At the HSE level, O4RhW (Cmmm) (with the lattice vectors of WCrO4) shows a DOS within ~0.4 eV of EF of 0.119 states/eV per atom.
According to LDA, AgAl9MoW (P312) has a DOS within ~0.4 eV of EF of 0.448 states/eV per atom.
According to MS1, Ag8F6Se (R-3) has a DOS within ~0.4 eV of EF of 0.220 states/eV per atom.
At the HSE level, Ag2Ti (P6/mmm) shows a DOS within ~0.4 eV of EF of 0.644 states/eV per atom and a frequency of the highest optical mode at Γ in the computed cell of 210.1 cm^-1.
At the rMS-RPBEl level, cubic dizirconium carbide shows a DOS within ~0.4 eV of EF of 0.410 states/eV per atom.
At the r2SCAN+SOC level, Al2Ir6Zn3Zr (Immm) (+1.5% biaxial strain in (100), no Poisson relaxation) shows a DOS within ~0.4 eV of EF of 0.244 states/eV per atom.
At the HSE03 level, ScTe2 (C2/m) shows a DOS within ~0.4 eV of EF of 0.290 states/eV per atom.
According to HSE, ScZrRu2 (I4/mmm) has a DOS within ~0.4 eV of EF of 0.360 states/eV per atom.
At the GGA-PBEsol level, CrInO2 (R-3m) shows a DOS within ~0.4 eV of EF of 0.375 states/eV per atom, a spin polarization near the Fermi level of 71.11 % and a highest spin moment of any atom of 2.467 μB.
According to HSE, AgAuGa4 (P4/mmm) has a DOS within ~0.4 eV of EF of 0.267 states/eV per atom.
According to r²SCAN, Ir2RhTe3S6 (C2/m) has a DOS within ~0.4 eV of EF of 0.284 states/eV per atom and a frequency of the highest optical mode at Γ in the computed cell of 381.4 cm^-1.
At the r2SCAN+rVV10 level, TiCo2Ga (I4/mmm) shows a DOS within ~0.4 eV of EF of 0.405 states/eV per atom, a spin polarization near the Fermi level of 61.43 % and a highest spin moment of any atom of 0.809 μB.
According to HSE03, AlCZr2 (R3m) has a DOS within ~0.4 eV of EF of 0.326 states/eV per atom.
At the AM05 level, Cd3Ni2Pd (P4/mmm) (remark: doubtful: it relaxed to a cell whose proportions differ from the given one's by over 8%) shows a DOS within ~0.4 eV of EF of 0.480 states/eV per atom.
At the GGA-PBEsol level, Mo2NbRhTa2 (I4/mmm) shows a DOS within ~0.4 eV of EF of 0.681 states/eV per atom, a G_Hill of 76.99 GPa, an E_VRH of 208.9 GPa, a frequency of the highest optical mode at Γ in the computed cell of 256.8 cm^-1, a ΔE_mix vs. P4/mmm Ta3Mo2Rh and P4/mmm Nb3Mo2Rh of 1.205 meV per atom and a Poisson's ratio (Voigt–Reuss–Hill average) of 0.357.
According to r²SCAN, Nb3Te (Pm-3n) has a DOS within ~0.4 eV of EF of 0.500 states/eV per atom.
According to GGA-PBEsol, Re4S4Te3Se (R3m) (+1% biaxial strain in the (0001) plane) has a DOS within ~0.4 eV of EF of 0.132 states/eV per atom, a strain energy of 2.231 meV per atom and a mean in-plane normal stress in the tension-positive convention of 1.719 GPa.
At the r²SCAN level, B4Nb3Ta (Cm) shows a DOS within ~0.4 eV of EF of 0.227 states/eV per atom.
At the revTPSS level, IrRu3Sc2 (R-3m) shows a DOS within ~0.4 eV of EF of 0.962 states/eV per atom.
At the HSE level, Hf6In3Nb2W (Cmmm) shows a DOS within ~0.4 eV of EF of 0.560 states/eV per atom.
According to AM05, Ge4Hf3Sb4Zr (I4mm) (at 4 GPa) has a DOS within ~0.4 eV of EF of 0.322 states/eV per atom.
According to GGA-PBEsol, Cu2HgSe2SnTe2 (Fmm2) has a DOS within ~0.4 eV of EF of 0.180 states/eV per atom, a frequency of the highest optical mode at Γ in the computed cell of 204.1 cm^-1 and a ΔE_mix vs. I-42m Cu2HgSnTe4 and I-42m Cu2HgSnSe4 of 15.41 meV per atom.
According to r2SCAN+rVV10, Ti2Mo2Se5Te3 (P3m1) (+2% biaxial strain in the (0001) plane) has a DOS within ~0.4 eV of EF of 0.311 states/eV per atom, a strain energy of 9.006 meV per atom and a mean in-plane normal stress in the tension-positive convention of 3.098 GPa.
At the SCAN+rVV10 level, CuS (F-43m) shows a DOS within ~0.4 eV of EF of 0.732 states/eV per atom.